Calculated properties

Au₂Ag₈InSb (gold silver indium antimonide) [#12], pressure: 2.5 GPa by r2SCAN -> lowest optical phonon at the zone centre (negative if imaginary) 52.10 cm⁻¹
KCaBiI₆ (potassium calcium bismuth iodide) [#149], +1.6% isotropic strain within the (0001) plane by PBEsol -> lowest optical phonon at the zone centre (negative if imaginary) 13.84 cm⁻¹, mean electronic relative permittivity 4.239, long-wavelength refractive index (mean over directions) 2.059, birefringence (extraordinary less ordinary index) -0.122